Ag2TeSe2S (Cc) by r²SCAN+rVV10 => highest phonon frequency 336 cm-1, highest longitudinal phonon frequency at gamma 336 cm-1, mean phonon frequency 120 cm-1, Debye temperature of the mean phonon frequency 230 K, widest phonon gap 80 cm-1, zero point energy 22.3 meV/atom